First-principles data

PBEsol+DMFT run on Sc2Ti2Sn2N (I4/mmm), (001) surface, 7.4 Å film finished: largest long-lived d-shell local moment in the paramagnetic state = 0.302 Bohr magnetons, largest equal-time local magnetic moment of any d shell = 1.611 Bohr magnetons, effective mass enhancement = 1.232
BEEF-vdW run on Zr₂PtGe₂(100) surface (P4/mbm), d_slab = 9.8 Å finished: workfunction = 3.76 eV
r2SCAN run on Si₆CGe₅ (Pm) finished: unit cell dimension a = 6.561 Å, b = 3.789 Å, c = 9.265 Å
HSE06 run on MgGa2S2Se2 (P1) finished: atomic volume = 24.1 Å3/atom